Computed values

## Ge(100)-(2×1) slab with one SH at the same end of every dimer in a row and one H at the opposite end, Cl atom (in ClMoO2; bonded to Mo) of the adsorbed product of the step S-H* + MoO2Cl2 → S-MoO2Cl* + HCl, areal coverage of 0.78 per square nanometer
r2SCAN ΔSCF on r2SCAN+rVV10 geometries results
remark: not checked against measurements; the product may have lower forms
initial-state part of the Cl 2p3/2 shift (relative to Cl bonded to Mo in gaseous MoO2Cl2): -0.38 eV

## (0001) face of wurtzite-structure ZnO after hydroxylation, carrying 5.6 OH bridges per nm², Cl atom (in ClF2; bonded to 2 F, and to O of the surface) of reacted ClF3 (split into ClF2 (on O and Zn) and F (on Zn)), areal coverage of 0.92 per square nanometer
r2SCAN ΔSCF on r2SCAN+rVV10 geometries results
remark: not checked against measurements; the slab has an unscreened polarization field; other products may be lower
initial-state part of the Cl 2p3/2 shift (relative to Cl bonded to 3 F in gaseous ClF3): -2.98 eV